First-principles data

Compound & Space group & Theory & Result \\
\hline
Ga3Fe2Mn & C2/m & DFT (r2SCAN) & calculated density 7.85 g/cc; E_compound − E_competing phases 13 meV atom⁻¹; E_coh 3.66 eV per atom; DOS(EF) 0.43 per eV per atom \\
RuLa2C4 & Ibam & DFT (r2SCAN) & bulk modulus B 129 GPa \\